Computed values

## TiSi<sub>3</sub>O<sub>8</sub> (space group C2/m), +0.75% biaxial strain in the (010) plane
SevenNet-0+D3(BJ) (machine-learned potential) results
E<sub>strain</sub>: 1.403 meV/atom
mean biaxial stress (tension positive): 3.433 GPa